{"formula": "Pd3Ti2Te8Se2", "sg": "P3m1", "case": "neutral tellurium monovacancy (VTe) (site 8 of 8), 45-atom supercell, referenced to the pure elements", "xc": "optB88-vdW", "remark": "doubtful: it includes the strain energy of another functional's geometry", "ΔE_f [eV]": 1.63}
{"formula": "YMg2Sr", "sg": "P4/mmm", "xc": "GGA-PBEsol", "bulk modulus B [GPa]": 30}
{"formula": "ThNI", "sg": "P4/nmm", "xc": "rev-vdW-DF2", "volume per atom [Å^3/atom]": 25.9}
{"formula": "Ru7IrSi8", "sg": "Fmmm", "case": "neutral Ru vacancy (site 3 of 3), 32-atom cell, from the pure elements", "xc": "mBEEF", "remark": "doubtful: it includes the strain energy of another functional's geometry", "ΔE_f [eV]": 2.40}
{"formula": "CaIn2S4", "sg": "I422", "xc": "PET-MAD-S 1.6+D3(BJ) (machine-learned potential)", "isotropic shear modulus μ (Hill approximation) [GPa]": 16.32, "VRH Young's modulus [GPa]": 42.97, "second-order elastic constant C11 [GPa]": 49.82, "second-order elastic constant C12 [GPa]": 34.04, "second-order elastic constant C13 [GPa]": 18.17, "second-order elastic constant C33 [GPa]": 124.5}
{"formula": "Na3Sr2CaSb2Bi", "sg": "Amm2", "xc": "r²SCAN", "calculated largest energy gap near the Fermi level [eV]": 1.171, "calculated energy separation between the highest filled and lowest empty states [eV]": 1.171}
{"formula": "Co4Rh2MoW", "sg": "Amm2", "case": "rhenium incorporated on the molybdenum sublattice (ReMo), substitution level 1/4", "xc": "HSE", "density of states within about 0.4 eV of the Fermi energy [states/eV per atom]": 0.403, "electron spin polarization in an energy window around E_F [%]": 6.02, "net spin magnetic moment per cell [Bohr magnetons]": 18.73, "maximum local spin moment [Bohr magnetons]": 1.688}
{"formula": "AlZn2Ag4", "sg": "Cmmm", "case": "silicon incorporated on the aluminum sublattice (SiAl), substitution level 1/4", "xc": "r²SCAN+SOC", "remark": "doubtful", "density of states within about 0.4 eV of the Fermi energy [states/eV per atom]": 0.251}
{"formula": "Nb2BaO6", "sg": "Pbam", "xc": "HSE", "formation enthalpy [eV/atom]": -2.96}
{"formula": "CoRuVMg", "sg": "F-43m", "case": "neutral cobalt monovacancy (v(Co)), 32-atom supercell, referenced to the pure elements", "xc": "GGA-PBEsol", "ΔE_f [eV]": 2.17}
{"formula": "YPtP", "sg": "P-6m2", "case": "(11-20) surface, 12.2 Å film", "xc": "HSE", "remark": "doubtful: it includes the strain energy of another functional's geometry", "surface energy [J/m2]": 1.47}
{"formula": "Hg6CdBeSe8", "sg": "P-42m", "case": "neutral mercury self-interstitial (Hg(i)), 32 atoms per supercell", "xc": "GGA-PBEsol", "maximum host-atom displacement [Å]": 0.454}
{"formula": "La12Y3In", "sg": "P4/mmm", "case": "neutral In interstitial, 32-atom cell, from the pure elements", "xc": "r²SCAN+SOC", "remark": "doubtful: it includes the strain energy of another functional's geometry", "ΔE_f [eV]": -0.09}
{"formula": "GaAuCa2", "sg": "Fm-3m", "xc": "DFT-LDA", "calculated E_gap [eV]": 0.00}
{"formula": "CaPtP", "sg": "P-6m2", "xc": "r²SCAN", "density of states within about 0.2 eV of the Fermi energy [states/eV per atom]": 0.377, "average band velocity magnitude at E_F [10⁵ m/s]": 7.309}
{"formula": "CaPt2AlSi", "sg": "P4/nmm", "case": "(100) surface, 16.5 Å film", "xc": "HSE", "calculated E_gap [eV]": 0.00}
{"formula": "SnPdAgZr", "sg": "F-43m", "xc": "RPA@r²SCAN", "excess enthalpy over a mechanical mixture of Fm-3m ZrPd2Sn and Fm-3m ZrAg2Sn [meV per atom]": -33.00}
{"formula": "SrLaAg2Ge2", "sg": "P-3m1", "case": "(11-20) surface, 6.8 Å film", "xc": "EV93", "work function φ [eV]": 3.26}
{"formula": "Ni2LaBaAs2 (11-20) surface", "sg": "P-3m1", "case": "4.1 Å thick film", "xc": "GGA-PBEsol", "density of states within about 0.2 eV of the Fermi energy [states/eV per atom]": 0.977}
{"formula": "Ti2Au", "sg": "I4/mmm", "case": "neutral Au vacancy, 27-atom cell, Ti-rich", "xc": "HSE", "remark": "doubtful: it includes the strain energy of another functional's geometry", "ΔE_f [eV]": 1.07}
{"formula": "Al2Co2Ti (110) surface", "sg": "I4mm", "case": "11.9 Å thick film", "xc": "r²SCAN", "work function φ [eV]": 4.53}
{"formula": "Mg4Ca3Ge4", "sg": "C2/m", "case": "aluminum incorporated on the germanium sublattice (AlGe) (6-fold site), substitution level 1/12", "xc": "SevenNet-l3i5 (machine-learned potential)", "ΔE_sub [eV]": 1.17}
{"formula": "TaCuAl2", "sg": "P4/mmm", "case": "neutral Al-on-Cu antisite, 32-atom cell", "xc": "SCAN", "density of states within about 0.4 eV of the Fermi energy [states/eV per atom]": 0.289}
{"formula": "RhRu5Ta6", "case": "(100)-oriented slab, ~12 Å thick ({110} of the parent tetragonal lattice)", "xc": "HSE", "density of states within about 0.2 eV of the Fermi energy [states/eV per atom]": 0.609}